Simulation summary

Crystal  Space group  System  experimental value  Functional  Remark  Result
tetragonal SrMg6Al2 intermetallic  P4/mmm, #123  -  -  DFT-r2SCAN  -  electron-phonon resistivity at 300 K 10.7 μΩ·cm
rhombohedral CaSb2TiO6  R3, #146  -  -  DFT-r2SCAN  -  frequency of the lowest Γ-point optical mode (negative values denote imaginary frequencies) 62.05 cm-1; average ε∞ 4.470; mean long-wavelength refractive index 2.114; refractive index difference ne − no -0.163
FeCo  Amm2  -  FeCo (Pm-3m): ordered moment 2.9 μB (for Fe)  PBEsol+SOC  doubtful  electronic DOS in a window of about ±0.4 eV centered on the Fermi energy 1.831 states/eV per atom; largest local magnetic moment (spin contribution) 0.250 Bohr magnetons; maximum absolute local orbital moment 0.011 Bohr magnetons; ΔE_mix vs. P63/mmc Co and P63/mmc Fe 77.35 meV/atom
tetragonal RbLiSe (rubidium lithium selenide)  P4/nmm, #129  -  -  revPBE0  -  calculated E_gap 4.15 eV
AlSbO4  P3121  -  -  DD-r2SCANH  -  calculated smallest direct gap 6.950 eV
monoclinic NaH2I  P21/m, #11  -  -  r2SCAN+D3(BJ)  -  average electron effective mass 0.54 m0
tetragonal ScPd4ZnGa2 intermetallic  P4/mmm, #123  -  -  DFT-HSE06  -  incompressibility 143 GPa
cubic Li7Zn intermetallic  Fm-3m, #225  -  -  PET-OMAD-S (machine-learned potential)  -  polycrystalline longitudinal sound velocity 4.984 km s⁻¹; transverse elastic wave velocity in the polycrystal 2.737 km s⁻¹; Debye characteristic temperature from elastic data 349.2 K
monoclinic PbBrI  P21/m, #11  under biaxial strain of +1% in the (100) plane  -  DSH  -  calculated E_gap 3.81 eV
trigonal SrCa2As2 (strontium calcium arsenide)  P-3m1, #164  under biaxial strain of -1.2% in the (0001) plane  -  PET-OMat-S (machine-learned potential)  -  energy difference ΔE with respect to the unstrained lattice 1.799 meV/atom; mean in-plane stress (negative in compression) -0.788 GPa
Sr4Sb2O  I4mm  +2.4% biaxial strain in the (001) plane  -  DFT-PBEsol  doubtful: two programs disagree under PBEsol  static k value 35.5
L12 Pd3V  -  uniaxial strain ε = +1.5% along [111]  -  PBEsol+DMFT  not the ground state  highest long-lived on-site d-electron moment in the paramagnetic (PM) phase 1.763 Bohr magnetons; highest instantaneous on-site magnetic moment of the d electrons 2.460 Bohr magnetons; mass enhancement m*/m 2.630
monoclinic Zn2Hg2STe3  Pm, #6  under 4 GPa  -  PET-OMat-S (machine-learned potential)  -  V/N 28.1 Å3/atom
monoclinic Au2Pd2In intermetallic  C2/m, #12  -  -  optB88-vdW  -  electronic DOS in a window of about ±0.2 eV centered on the Fermi energy 0.374 states/eV per atom
cubic VRu3 intermetallic  Pm-3m, #221  -  -  DFT-r2SCAN  -  electron-phonon coupling parameter 0.995; electron MFP at room temperature 3.618 nm
rhombohedral In2Al5As7 (indium aluminum arsenide)  R3m, #160  -  -  GAM  -  calculated E_gap 0.65 eV